First-principles data

## InBr2 (Pnna), (001) surface, 15.5 Å film
HISS results
calculated smallest direct gap: 3.943 eV

## silver(I) sulfide (Ag2S) (P212121), (100) facet, 8.8 Å slab
HISS results
calculated smallest direct gap: 2.784 eV
lab value: bulk Ag2S (P21/c): band gap = 1.1 eV

## CsRbAuP (Ama2)
HISS results
calculated smallest direct gap: 1.674 eV

## HgSnS (P3m1)
HSE12 results
calculated smallest direct gap: 1.205 eV
hole mass (harmonic mean over directions): 0.419 m_e

## ScAgSe2 (P212121)
HISS results
calculated smallest direct gap: 2.110 eV

## Ra2Si (Fm-3m)
HLE17 results
calculated smallest direct gap: 0.505 eV

## GaAlPSb (Cm)
HISS results
calculated smallest direct gap: 1.236 eV

## (110)-oriented PbClBr surface (Pnma), 7.8 Å slab
DFT (r2SCAN) results
calculated smallest direct gap: 3.796 eV

## Na3Tl2Br5 (C2/m), (100) surface, 18.9 Å film
mBEEF results
calculated smallest direct gap: 3.769 eV

## BiNO4 (Aem2), sheet, 1 layer
HSE06+D3 results
calculated smallest direct gap: 4.508 eV

## SrAu2SnSe4 (I222)
hybrid DFT (HSE06) results
calculated smallest direct gap: 1.747 eV

## (100)-oriented FrK2NbO4 surface (I-42m), 16.2 Å slab
mBEEF results
calculated smallest direct gap: 3.432 eV

## (100)-oriented CsHg2InSe4 surface (I222), 13.7 Å slab
HSE12 results
calculated smallest direct gap: 2.992 eV

## (100)-oriented Ga5P2As2Sb surface (C2), 17.9 Å slab
hybrid DFT (HSE06) results
calculated smallest direct gap: 1.635 eV

## In4AlP4As (I-4m2)
optPBE-vdW results
calculated smallest direct gap: 0.755 eV

## (010)-oriented Ba2CaMoO6 surface (C2/m), 8.8 Å slab
hybrid DFT (HSE06) results
calculated smallest direct gap: 3.251 eV

## Pb4SnSSe4 (C2/m), (100) surface, 12.3 Å film
MS-PBEl results
calculated smallest direct gap: 0.957 eV

## Cs2LuAgF6 (Fm-3m), (110) surface, 12.9 Å film
N12-SX results
calculated smallest direct gap: 3.975 eV

## SrSiO3 (Pna21)
hybrid DFT (HSE06) results
calculated smallest direct gap: 6.039 eV

## Cd3Zn2S5 (C2)
DFT (r2SCAN) results
calculated smallest direct gap: 1.870 eV

## (11-20)-oriented Al4P3As surface (P3m1), 5.8 Å slab
hybrid DFT (HSE06) results
calculated smallest direct gap: 1.989 eV

## MgSn3O4 (C2/m)
DFT (LDA) results
calculated smallest direct gap: 1.234 eV

## (010)-oriented RbKSe5 surface (Cm), 16.8 Å slab
hybrid DFT (HSE06) results
calculated smallest direct gap: 1.721 eV

## (11-20)-oriented CaGeSeO6 surface (P312), 7.3 Å slab
hybrid DFT (HSE06) results
calculated smallest direct gap: 4.096 eV